Calculated properties

amorphous SiO₂ with a surface F coverage of 4.1 nm⁻², etch step (*O)2SiF2 + ClF3(g) → (*O)SiF3 + *OClF2 (ClF3 breaking the Si-O back bond), cleavage of the 1.61 Å bond of the Si initially coordinated by F at 1.56 and 1.58 Å and O at 1.60 and 1.61 Å, cell area 1.45 nm² | HSE06-D3(BJ)//r2SCAN+rVV10 with a CCSD(T) cluster correction (remark: not checked against measurements; one patch of a glass that a learned potential made; one site of one small amorphous model; the surface is metastable, as it has a lower form) | energy of adsorption before reaction (negative = favourable): -0.38 eV | product energy minus the sum of the isolated reactant energies: -0.18 eV